DFT results

1. MgZnSe2 in P-4m2, Gd on Zn's site, an ordered alloy, with chemical potentials relative to the elements of 0 eV for Gd and 0 eV for Zn: r2SCAN+rVV10 with HSE06 band edges (remark: the guest's 4f shell is frozen; not checked against measurements) formation energy in the +1 charge state with the Fermi level at the valence band maximum -3.60 eV, formation energy in the -1 charge state with the Fermi level at the valence band maximum 2.32 eV, defect formation energy E^f for a mid-gap Fermi level -2.13 eV
2. YAG (YAG), gadolinium-on-aluminum substitution, 16a site, 6-fold coordinated by O, average neighbour distance 1.92 Å, at the chemical potentials giving the lowest formation energy, μ_Gd = -7.87 eV and μ_Al = -6.85 eV referenced to the elements: r2SCAN with HSE06 band edges (remark: the guest's 4f shell is frozen; not checked against measurements) formation energy in the 0 charge state with the Fermi level at the valence band maximum 1.63 eV, defect formation energy E^f for a mid-gap Fermi level 1.63 eV
3. Ta on the Sc sublattice at the Σ3 (112)[1-10] symmetric tilt GB of Cu3Au-structured Al3Sc, preferred segregation site, areal solute density 1/1.64 nm⁻²: DFT-r2SCAN solute-to-nearest-Al distance for the Ta solute 2.73 Å, Bader charge on the Ta solute atom -1.07 e, V_Voronoi of the Ta solute 16.1 Å³
4. the reaction SiH2Cl2* → SiHCl2* + H* on Ni/Si-terminated NiSi(111) precovered with 6.9 Cl per nm², 1.16 nm² cell: RPBE//rev-vdW-DF2 (remark: it binds differently on the clean surface) transition-state destabilization relative to the clean surface, both energies referenced to the gas (positive = less stable) 1.14 eV
5. amorphous In-Ga-Zn oxide (In:Ga:Zn = 2:1:3), O atom (bonded to 2 In and 2 Zn; 2.61 Å from the defect) at interstitial H (charge -1; as a hydroxyl; nearest metals Ga at 2.3 Å, Zn at 2.6 Å, Ga at 2.6 Å, In at 2.8 Å and In at 2.8 Å): LAK on r2SCAN geometries (remark: such values missed their lab check; a learned potential made the glass; metals trap two of the electrons, and in HSE06 such forms are almost never as stable as charge +1; includes a lasting rearrangement of the glass) electric quadrupole coupling constant C_Q of the O-17 nucleus 0.87 MHz
6. amorphous In-Zn oxide (In:Zn = 2:1), O atom (bonded to 4 In; 3.49 Å from the defect) at interstitial H (charge -1; as a hydroxyl; nearest metals Zn at 2.4 Å, Zn at 2.6 Å, In at 2.7 Å, In at 2.8 Å and In at 2.8 Å): HSE06 on r2SCAN geometries (remark: such values missed their lab check; a learned potential made the glass; it may ionize in a larger cell; metals trap two of the electrons, and in HSE06 such forms are almost never as stable as charge +1) electric quadrupole coupling constant C_Q of the O-17 nucleus 2.09 MHz
7. hydroxylated α-Al2O3(0001) slab bearing 15.3 bridging OH per square nanometer of surface, gain peak (mostly the C-H stretch of CH bonded to two C) in the infrared difference spectrum (after less before, reacting groups only, field normal to the surface, 20 cm-1 line width) of the step O-H* + SiPh(OMe)3 → O-SiPh(OMe)2* + MeOH, cell area 1.4 nm²: r2SCAN+rVV10 (remark: not checked against measurements; the product may have lower forms) IR band strength gained per cell, quoted for a single line with the same peak height 3.5 km/mol
8. rock-salt magnesium oxide, vacancy–gallium defect pair (V_O–Ga_Mg), lowest formation energy configuration for each q: DD-r2SCAN (remark: not checked against measurements) V_rel (q = -1, E_F = VBM) 14.4 Å³, relaxation volume ΔV_rel of the -1 charge state, Fermi energy at the conduction band edge 4.1 Å³, lowest (most negative or least positive) strain derivative of the formation energy among defect orientations, (001) biaxial tension, charge state -1, Fermi level at the valence band maximum -261 meV/%, maximum dE_f/dε over defect orientations for biaxial tensile strain in the (001) plane, q = -1, E_F at the VBM -211 meV/%, lowest slope of formation energy vs. tensile strain among defect orientations, uniaxial stress along [110], charge -1, Fermi level at the valence band maximum -122 meV/%, max ∂E_form/∂ε for [110] uniaxial stress, tension positive, maximum taken over orientations, charge state q = -1, ε_F = VBM -99 meV/%